First-principles data

Q: What does PBE give for ScYB4 (Pmmm, orthorhombic)?
A: The DOS near EF (about ±0.4 eV) is 0.322 states/eV per atom.

Q: What does PBEsol give for the (100) surface of In2AlSb3 (I-4m2) (6.8 Å film)?
A: The nearest-neighbor distance averaged over all atoms is 2.755 Å, the slab thickness between the outermost nuclei is 5.186 Å and the shortest nearest-neighbor distance is 2.666 Å.

Task: estimate the HSEsol result for a (11-20) slab of In3PAsSb (P3m1, trigonal) (6.6 Å thick film).
Answer: calculated lowest direct bandgap 1.203 eV

Task: estimate the PBEsol result for the (001) surface of MnGa (P213) (4.7 Å film).
Answer: E_surf 1.42 J/m²